formula  space group  system  method  remark  binding energy of the complex (positive if association is favoured) [eV]
copper (Cu)  Fm-3m, cubic  Mg-B pair (Mg on Cu's site and interstitial B), 108-site supercell, 2.27 Å apart, sharing 4 host neighbours, B beside 5 Cu  r2SCAN meta-GGA  not checked against measurements; the lone B has another site of nearly the same energy  -0.254